First-principles data

LaSnBi2 (P4/mmm), neutral Bi interstitial, 32-atom cell
functional: r2SCAN
largest shift of a host atom: 3.215 Å

Ba3Rh2BiO9 (P-3m1), neutral O interstitial, supercell of 30 atoms
functional: r2SCAN
largest shift of a host atom: 0.745 Å

Ta3Mo2Cr3N4 (P4mm), neutral Mo-on-Cr antisite defect (14-fold site), supercell of 48 atoms
functional: r2SCAN
largest shift of a host atom: 0.070 Å

manganese(II) fluorosulfate (P-3), neutral Cu interstitial, supercell of 33 atoms
functional: r²SCAN+rVV10
largest shift of a host atom: 2.322 Å

Zr2TiGeO8 (Imm2), neutral Li interstitial, supercell of 36 atoms
functional: r2SCAN
largest shift of a host atom: 0.265 Å

UGa3 (Pm-3m), neutral B interstitial, 32-atom cell
functional: PBEsol
largest shift of a host atom: 0.206 Å

HfPtCuIn (F-43m), neutral B interstitial, supercell of 32 atoms
functional: r2SCAN
largest shift of a host atom: 0.398 Å

HfZr6In (P4/mmm), neutral Hf interstitial, supercell of 32 atoms
functional: r2SCAN
largest shift of a host atom: 1.378 Å

Y2Sn3Sb (I41/amd), neutral Ne interstitial, supercell of 24 atoms
functional: r2SCAN
largest shift of a host atom: 1.376 Å

Zr6NiGa2 (P-62m), neutral Zr vacancy (14-fold site), 27-atom cell
functional: r2SCAN
largest shift of a host atom: 0.164 Å

NaBa3Ru2O9 (P-3m1), neutral Na interstitial, supercell of 30 atoms
functional: r2SCAN
largest shift of a host atom: 0.640 Å

ScHCl (R-3m), neutral Cl interstitial, supercell of 24 atoms
functional: r²SCAN+D3(BJ)
largest shift of a host atom: 0.171 Å